Computed values

When a Vac_Mg (q = 0) center in RbMgBO3 [P6_3/mmc] (supercell size: 36 atoms) is calculated with r²SCAN, the mean radial displacement of the defect's first coordination shell (positive outward) is 0.515 Å and the largest displacement magnitude among host-lattice atoms is 0.569 Å. When a Vac_Si (q = 0) center (next to 4 Ni) in CoNi3Si8 (cobalt nickel silicide) [Cmmm] (supercell size: 24 atoms) is calculated with GGA-PBEsol, the mean radial displacement of the defect's first coordination shell (positive outward) is 0.033 Å and the largest displacement magnitude among host-lattice atoms is 0.060 Å. When a Vac_O (q = 0) center (next to 2 Mg and 2 Mo) in majindeite (Mg2Mo3O8) (supercell size: 26 atoms) is calculated with GGA-PBEsol, the mean radial displacement of the defect's first coordination shell (positive outward) is -0.034 Å and the largest displacement magnitude among host-lattice atoms is 0.205 Å. We ran GGA-PBEsol on a Vac_Cu (q = 0) center in Zr2CuSe4 (zirconium copper selenide) [I4_1/amd] (supercell size: 28 atoms) and found that its mean radial displacement of the defect's first coordination shell (positive outward) is -0.052 Å and its largest displacement magnitude among host-lattice atoms is 0.064 Å.